DFT results

Formula, System, Method, Remark, Share of the conduction band minimum on layer 1 from the bottom [%], Share of the conduction band minimum on layer 2 from the bottom [%], Share of the conduction band minimum on layer 3 from the bottom [%], Share of the conduction band minimum on layer 4 from the bottom [%]
a 4-layer stack of GaSe in AbbA BccB CaaC AccA stacking, "sites lettered from the bottom, anions in capitals", HSE06 on r2SCAN+rVV10 geometries, not checked against measurements, 21, 32, 30, 17